First-principles data

r²SCAN run on GaAs (F-43m), ordered alloy with Si on 1 of 8 As sites, neutral Ga8As7Si cell of symmetry F-43m, in tension along [111], other stresses relaxed finished: strain energy at 1% tensile strain = 0.8 meV/atom, strain energy at 2.5% tensile strain = 4.9 meV/atom, strain energy at 5% tensile strain = 19.6 meV/atom, strain energy at 7.5% tensile strain = 43.8 meV/atom, strain energy at 10% tensile strain = 76.3 meV/atom, strain energy at 12.5% tensile strain = 115.8 meV/atom
r²SCAN run on Ge, As diffusing interstitially, path: the lowest for long-range travel, charge +1 (remark: a rival form or path lies close; this method missed its lab check) finished: migration volume (positive if pressure raises the barrier) = -3.0 Å3, lowest slope of migration energy vs. tensile biaxial strain in the (001) plane among hop orientations = -27 meV/%, strain derivative of the migration barrier for biaxial strain in the (001) plane (tensile positive), maximum over orientations = 79 meV/%, smallest signed change in migration barrier per unit tensile strain over all orientations, uniaxial stress along [110] = -63 meV/%, largest (most positive) strain coefficient of the migration energy among orientations, under uniaxial tension along [110] = 63 meV/%
B2GP-PLYP-D3(BJ)//ωB97X-D3(BJ) run on gaseous Fe(CO), name: carbonyliron (remark: not checked against measurements) finished: first VDE of the corresponding monoanion = 0.80 eV
RPBE//rev-vdW-DF2 run on IrSi (011) (Pnma), outer planes as cut: Si2/Si2/Ir2/Ir2 at depths of 0.0/1.1/1.9/2.1 Å, axes: 5.6 × 3.3 × 6.3 Å (remark: not checked against measurements) finished: E_surf (at mid-range chemical potentials) = 2.05 J/m2
RPBE//rev-vdW-DF2 run on adsorbed SiHCl2 on tetragonal MoSi2(112) (Si termination, 9.7 N/nm² preadsorbed), slab area 1.24 × 10⁻¹⁴ cm² per cell (remark: the same calculation in rev-vdW-DF2 missed its lab check on clean surfaces; the surface itself rearranges; the layer has a lower arrangement that the search missed; may include a further rebuilding of the surface) finished: energy of formation from HCl(g), SiH4(g) and H2(g) = -1.74 eV
PBEsol (partly with r2SCAN force constants) + T-matrix and Boltzmann transport run on GaN, N-site Cl, 1E20 defects/cc, defect charge +2, free-carrier scattering off (remark: the same calculation in r2SCAN missed its lab check on dopants that give free carriers; the defect's scattering is probably a little low) finished: lattice thermal conductivity perpendicular to the c axis at 300 K = 116 W m⁻¹ K⁻¹, κph(300 K) along c = 112 W m⁻¹ K⁻¹
r2SCAN+rVV10 run on beryllium- and germanium-codoped wurtzite AlN, with 12.5% and 12.5% of cation sites occupied, respectively, σ = 0, single SQS configuration, Al36Be6Ge6N48 (remark: this method missed its lab check) finished: ε∞ (E ⊥ c) = 4.42, ε∞ parallel to c = 4.63
scalar-relativistic PBE0 run on Fe–Cd pair (neutral atoms, isolated), zero of energy at infinitely separated atoms, lowest electronic state obtained (remark: not checked against measurements) finished: interaction potential at an internuclear distance of 2.2 Å = 0.782 eV, interaction potential at an internuclear distance of 2.4 Å = 0.251 eV, interaction potential at an internuclear distance of 2.6 Å = 0.066 eV
RPBE//rev-vdW-DF2 run on *CCHCHCHCHO + *O → *CCHCHCHCO + *OH on Ni(111) finished: Ea relative to separately adsorbed reactants = 1.48 eV
r²SCAN run on amorphous In-Ga-Zn-O (In:Ga:Zn = 2:1:2), Zn atom (bonded to 4 O at 1.94 to 2.11 Å), pristine structure from quench run 3 (remark: such values missed their lab check; a learned potential made the glass) finished: electric quadrupole interaction constant C_Q(⁶⁷Zn) = -22.7 MHz, ηQ = 0.66
HSE06 run on MgO, O-site P, M_tot = 2 μ_B at q = +1, M_tot = 1 μ_B at q = 0 finished: ΔQ in the one-dimensional configuration coordinate diagram (+1/0) = 1.49 amu^½ Å, largest atomic displacement between the +1 and 0 charge states = 0.12 Å
r2SCAN+rVV10 run on Hf(OEt)4 adsorbed on 4H-SiC(0001), with one OH on each top Si atom, coverage 0.56 × 10¹⁴ cm⁻², molecular state (remark: not checked against measurements; an idealized termination; counts from the monomer, though the vapour can be largely dimers; at best metastable, as a reacted form is lower in r2SCAN+rVV10) finished: adsorption energy (negative if bound) = -1.39 eV